Q: What does DFT-r2SCAN give for B on Si's site next to B on Si's site in 4H-SiC (P63mc) (4H polytype, charge -1, C1 symmetry)?
A: The average distance to 3 neighbouring C atoms from the defect B whose closest C is nearer is 1.661 Å, the B–C bond length (4th shortest at the defect) is 1.672 Å and the total spin magnetic moment is 1 Bohr magnetons.